formula & space group & system & method & remark & result \\
\hline
wurtzite AlN & P63mc & Be on Al's site next to Sc on Al's site, charge 0, spin 1/2, about C1 symmetry, nucleus: Al with 4 N at 1.86 to 1.89 Å, 1.89 Å from the atom with the most spin & PBEsol on HSE06 geometries & - & ²⁷Al quadrupolar coupling constant 3.84 MHz; integrated spin magnetization in the atom's Voronoi volume 0.001 electrons \\
zircon-type hafnium silicate & - & (P(Si)–Al(Si)) defect complex, charge -1, spin 1/2, about C1 symmetry, nucleus: Al with 4 O at 1.72 to 1.73 Å, part of the defect, 3.75 Å from the atom with the most spin & PBEsol on HSE06 geometries & this charge is never the stable one & ²⁷Al quadrupolar coupling constant -9.45 MHz; integrated spin magnetization in the atom's Voronoi volume 0.000 electrons \\
HfZrO4 & Pc & Al on Hf's site next to interstitial H, polar orthorhombic phase, Hf and Zr in alternate (001) planes, charge +1, spin 1/2, about C1 symmetry, nucleus: Al with 6 O at 1.86 to 2.14 Å and 1 H at 2.13 Å, part of the defect, 2.14 Å from the atom with the most spin & PBEsol on HSE06 geometries & a lower, rearranged state exists & ²⁷Al quadrupolar coupling constant 3.87 MHz; integrated spin magnetization in the atom's Voronoi volume -0.003 electrons \\
α-Al2O3 & R-3c & interstitial Pt, charge -1, spin 1/2, about C1 symmetry, nucleus: Al with 5 O at 1.84 to 1.94 Å, 2.29 Å from the atom with the most spin & hybrid DFT (HSE06) & this charge is never the stable one & ²⁷Al quadrupolar coupling constant -11.6 MHz; quadrupolar asymmetry parameter ηQ 0.21; integrated spin magnetization in the atom's Voronoi volume 0.071 electrons; s-projected spin magnetization within the atom's PAW sphere 0.019 electrons; site-projected net spin of p character (PAW sphere) 0.020 electrons; integrated d spin density inside the atomic PAW sphere 0.008 electrons \\
α-quartz germanium dioxide & - & point defect Al(Ge), charge +1, spin 1, about C2 symmetry, nucleus: Al with 4 O at 1.68 to 1.84 Å, part of the defect, 1.84 Å from the atom with the most spin & hybrid DFT (HSE06) & - & ²⁷Al quadrupolar coupling constant -18.7 MHz; quadrupolar asymmetry parameter ηQ 0.37; integrated spin magnetization in the atom's Voronoi volume -0.017 electrons; s-projected spin magnetization within the atom's PAW sphere -0.006 electrons; site-projected net spin of p character (PAW sphere) -0.013 electrons; integrated d spin density inside the atomic PAW sphere -0.003 electrons \\
ferroelectric orthorhombic hafnium oxide & - & (V(O)–Al(Hf)) defect complex, charge 0, spin 1/2, on the O site with 4 Hf at a mean 2.18 Å, about C1 symmetry, nucleus: Al with 6 O at 1.91 to 2.12 Å, part of the defect, 3.77 Å from the atom with the most spin & r2SCAN on HSE06 geometries & the electron may be partly the host's own & ²⁷Al quadrupolar coupling constant -3.38 MHz; integrated spin magnetization in the atom's Voronoi volume 0.002 electrons \\
diamond-cubic germanium & - & (N(Ge)–Al(Ge)) defect complex, at the measured lattice, charge -1, spin 1/2, about Cs symmetry, nucleus: Al with 1 N at 1.90 Å and 3 Ge at 2.49 to 2.54 Å, part of the defect, 3.61 Å from the atom with the most spin & r2SCAN on HSE06 geometries & this charge is never the stable one & ²⁷Al quadrupolar coupling constant -5.98 MHz; integrated spin magnetization in the atom's Voronoi volume 0.009 electrons \\
wurtzite zinc oxide & - & (Cu(Zn)–Al(Zn)) defect complex, charge +1, spin 1/2, about Cs symmetry, nucleus: Al with 4 O at 1.77 to 1.79 Å, part of the defect, 3.28 Å from the atom with the most spin & hybrid DFT (HSE06) & - & ²⁷Al quadrupolar coupling constant -0.57 MHz; integrated spin magnetization in the atom's Voronoi volume 0.000 electrons \\